According to r2SCAN, Ga2Cu4Hf3 [P-62m, no. 189] has a calculated band gap with spin-orbit coupling of 0.00 eV.
According to r²SCAN+rVV10, Tl2Cu2ThSe4 [C2/m] has a nearest neighbours (Cu–Se) of 2.46 Å, a nearest neighbours (Th–Se) of 2.90 Å and a nearest neighbours (Tl–Se) of 3.22 Å.
According to r²SCAN+rVV10, Y6Ge2Te3S [C2/m, no. 12] has a colour CIELAB (L*) of 64, a colour CIELAB (a*) of 3, a colour CIELAB (b*) of 3 and a colour CIELAB (C*) of 5.
According to r2SCAN, AlGaFe [Pmmm, no. 47] has a permittivity at 633 nm (ε1) of 3.9 and a permittivity at 633 nm (ε2) of 19.